Compound & Space group & Case & Method & Remark & Result \\
\hline
carbon (C) & Fd$\bar{3}$m & substitutional Os dopant ($\mathrm{Os_{C}}$), charge -1, spin 1/2, about C3v symmetry, nucleus: C with 4 C at 1.50 to 1.56 Å and 1 Os at 2.49 Å, 2.49 Å from the atom with the most spin, mean of 3 alike & DFT-HSE06 & - & isotropic ¹³C hyperfine coupling constant -10.7 MHz; ¹³C anisotropic hyperfine parameter b (A∥ = a + 2b) -0.69 MHz; Voronoi spin population of the atom 0.010 electrons; s-orbital spin population in the atom's PAW sphere -0.002 electrons; spin-up minus spin-down p occupation in the atom's PAW sphere -0.005 electrons \\
hexagonal boron nitride & - & N-on-B antisite paired with C at the B position ($\mathrm{N_{B}}$–$\mathrm{C_{B}}$), at the measured lattice, charge 0, spin 1/2, about C1 symmetry, nucleus: C with 3 N at 1.28 to 1.42 Å, part of the defect, 2.89 Å from the atom with the most spin & r²SCAN on HSE06 geometries & in a test radical the isotropic part was over 25% off the all-electron value & isotropic ¹³C hyperfine coupling constant 9.13 MHz; ¹³C anisotropic hyperfine parameter b (A∥ = a + 2b) 4.62 MHz \\
3C-silicon carbide & - & Si self-interstitial ($\mathrm{Si_{i}}$), 3C polytype, charge +3, spin 1/2, about C3v symmetry, nucleus: C with 4 Si at 1.87 to 1.89 Å, 5.65 Å from the atom with the most spin, mean of 4 alike & r²SCAN on HSE06 geometries & the cell is far too small for this state; in a test radical the isotropic part was over 25% off the all-electron value & isotropic ¹³C hyperfine coupling constant 17.2 MHz; ¹³C anisotropic hyperfine parameter b (A∥ = a + 2b) 0.03 MHz \\
monoclinic zirconia & P2$_1$/c & Ti at the Zr position paired with C at the O position ($\mathrm{Ti_{Zr}}$–$\mathrm{C_{O}}$), charge +1, spin 1/2, on the O site with 3 Zr at a mean 2.09 Å, about C1 symmetry, nucleus: C with 1 O at 1.37 Å, 1 Ti at 1.97 Å and 2 Zr at 2.39 to 2.69 Å, part of the defect and with the most spin & DFT-HSE06 & this charge is never the stable one & isotropic ¹³C hyperfine coupling constant 59.3 MHz; ¹³C anisotropic hyperfine parameter b (A∥ = a + 2b) 52.9 MHz; Voronoi spin population of the atom 0.604 electrons; s-orbital spin population in the atom's PAW sphere 0.019 electrons; spin-up minus spin-down p occupation in the atom's PAW sphere 0.295 electrons \\
β-gallium oxide & C2/m & C interstitial defect ($\mathrm{C_{i}}$), charge +1, spin 1/2, about C1 symmetry, nucleus: C with 2 O at 1.34 to 1.40 Å and 1 Ga at 1.89 Å, part of the defect and with the most spin & DD-PBE0 on HSE06 geometries & this charge is never the stable one & isotropic ¹³C hyperfine coupling constant 114 MHz; ¹³C anisotropic hyperfine parameter b (A∥ = a + 2b) 74.3 MHz; Voronoi spin population of the atom 0.660 electrons \\
alpha-Al2O3 & R-3c & C on Al's site next to Mg on Al's site, charge +1, spin 1/2, about C1 symmetry, nucleus: C with 3 O at 1.29 to 1.30 Å, part of the defect, 2.85 Å from the atom with the most spin & DD-PBE0 on HSE06 geometries & - & isotropic ¹³C hyperfine coupling constant -0.07 MHz; ¹³C anisotropic hyperfine parameter b (A∥ = a + 2b) 0.86 MHz; Voronoi spin population of the atom 0.000 electrons \\